ordered Hf0.25Zr0.75O2 in Pm, -1.2% biaxial strain in the (001) plane by PBEsol → mean atomic volume 11.5 Å³/atom
Mn3Ni3SbP2 in P-6 by SevenNet-l3i5 (machine-learned potential) → mean atomic volume 12.6 Å³/atom